First-principles data

We ran r2SCAN on tantalum vanadium carbide (Ta3V3C) (Fd-3m) and found that its shear modulus is 100 GPa, its Young's modulus is 262 GPa, its Poisson ratio is 0.31, its density is 11.8 g/cm³, its hydrostatic bulk modulus is 230 GPa and its universal anisotropy index is 0.05.

We ran r2SCAN on La2Ag3Sn2 (C2/m) and found that its shear modulus is 22.7 GPa, its Young's modulus is 61.2 GPa, its Poisson ratio is 0.35, its density is 7.84 g/cm³, its hydrostatic bulk modulus is 66.0 GPa and its universal anisotropy index is 1.1.

We ran r2SCAN on erbium ruthenium silicide (Er3Ru4Si12) (Cmce) and found that its shear modulus is 104 GPa, its Young's modulus is 256 GPa, its Poisson ratio is 0.23, its density is 6.89 g/cm³, its hydrostatic bulk modulus is 159 GPa and its universal anisotropy index is 0.05.

When 3R-ZrCl2 (R3m) is calculated with r2SCAN+rVV10, the shear modulus is 25.4 GPa, the Young's modulus is 62.8 GPa, the Poisson ratio is 0.24, the density is 4.19 g/cm³, the hydrostatic bulk modulus is 32.1 GPa and the universal anisotropy index is 5.7.

We ran r2SCAN on manganese iron boride (MnFeB3) (Cmcm) and found that its shear modulus is 170 GPa, its Young's modulus is 408 GPa, its Poisson ratio is 0.20, its density is 6.04 g/cm³, its hydrostatic bulk modulus is 219 GPa and its universal anisotropy index is 0.18.

When Hf3NiIr2Ga2Al (Amm2) is calculated with r2SCAN, the shear modulus is 89.6 GPa, the Young's modulus is 231 GPa, the Poisson ratio is 0.29, the density is 13 g/cm³, the hydrostatic bulk modulus is 179 GPa and the universal anisotropy index is 0.40.

We ran r2SCAN on Sr2Au4InGa3 intermetallic (P-4m2) and found that its shear modulus is 24.5 GPa, its Young's modulus is 66.3 GPa, its Poisson ratio is 0.35, its density is 9.63 g/cm³, its hydrostatic bulk modulus is 74.1 GPa and its universal anisotropy index is 0.34.

We ran r2SCAN on Y8Si5As (I-4) and found that its shear modulus is 44.6 GPa, its Young's modulus is 111 GPa, its Poisson ratio is 0.25, its density is 4.55 g/cm³, its hydrostatic bulk modulus is 73.8 GPa and its universal anisotropy index is 0.25.